tetragonal SrTiO3 (I4/mcm), vacancy of Sr, charge -2
functional: r²SCAN
remark: such values missed their lab check, which had only other elements
Ti 2p binding-energy shift from the defect-free crystal in the initial-state approximation (average of 4 atoms 3.3 Å from the defect center): 0.04 eV
Sr 3d binding-energy shift from the defect-free crystal in the initial-state approximation (average of 6 atoms 3.9 Å from the defect center): 0.12 eV

anatase titanium dioxide (I4$_{1}$/amd), complex of an Y atom occupying a Ti lattice site and the H interstitial, charge state 0
functional: r²SCAN
remark: such values missed their lab check, which had only other elements
Ti 2p binding-energy shift from the defect-free crystal in the initial-state approximation (average of 2 atoms 2.5 Å from the defect center): -0.24 eV